Computed values

Calculations on tetragonal Pu2BaRb2O7 (I4/mmm) with HSE06 yield a calculated least direct gap of 2.50 eV.
With r2SCAN, we obtain for monoclinic Pb2Mg2NaK3 (Pm) a mean Bader basin volume (K) of 26.5 Å³, a mean Bader basin volume (Na) of 14.9 Å³, a mean Bader basin volume (Mg) of 21.3 Å³ and a mean Bader basin volume (Pb) of 83.5 Å³.